Formula	Symmetry	Functional	Result
K3NaP2O6F2	P-3m1	HSE06 hybrid DFT	calculated electronic band gap 6.37 eV
BeGeAs2	I-42d, no. 122	r2SCAN meta-GGA	CBM effective mass 0.36 m_e
tetragonal LiYO2	-	r2SCAN meta-GGA	ΔH_f -3.15 eV per atom
scandium niobium arsenide ScNb2As	Cmcm, no. 63	r2SCAN meta-GGA	mass per unit volume 6.91 g/cm^3; E_hull (compound itself excluded from the hull) 49 meV atom⁻¹; DOS at the Fermi level 0.64 per eV per atom